## In5AlN6 (P3m1)
r²SCAN results
average volume per atom: 14.8 Å3/atom

## MnGaSn (I4/mmm), spins alternating (110) planes
r²SCAN results
calculated band gap Eg: 0.00 eV

## Na2Li2CaBi2 (R-3m)
PET-MAD-S 1.6 (machine-learned potential) results
arithmetic mean of the Voigt and Reuss shear moduli: 20.04 GPa
E_VRH: 47.43 GPa
C11: 59.61 GPa
C12: 12.33 GPa
C13: 11.29 GPa
C33: 39.71 GPa

## Al2 Ge1 La2 Pb3 (P3m1), ε = +1.6% along [11-20], all other strain components zero
SG4 results
calculated band gap Eg: 0.00 eV

## Co3 Ni2 Pd1 (P3m1)
N12 results
remark: doubtful: it includes the strain energy of another functional's geometry
ΔEf: 0.08 eV/atom

## Fe2 Ga1 Mn4 Sn1 (Pmmm)
r2SCAN-L results
remark: doubtful: it includes the strain energy of another functional's geometry
ΔEf: 0.02 eV/atom

## Al3 Ga3 Sb7 Sc1 (R3m)
PET-OMat-S+D3(BJ) (machine-learned potential) results
remark: without LO-TO splitting
highest Γ-point phonon frequency: 329 cm-1

## Na2 O4 Rb1 V1 (I-42m)
HSE06 results
calculated band gap Eg: 5.56 eV

## Au1 La2 Si2 Zn1 (P-6m2)
PBEsol results
average volume per atom: 22.3 Å3/atom

## Fe1 Pt1 Ti2 (P4/mmm)
SevenNet-l3i5 (machine-learned potential) results
remark: doubtful: it relaxed to a cell whose proportions differ from the given one's by over 8%; without LO-TO splitting
highest Γ-point phonon frequency: 242 cm-1

## Be8 Hf1 Ti3 (Fmmm)
r²SCAN results
ΔEf: -0.16 eV/atom

## S1 Sn1 Te1 (P2_1/m)
LAK results
remark: doubtful: it includes the strain energy of another functional's geometry
energy per atom referenced to the P2/m structure: 13.50 meV atom⁻¹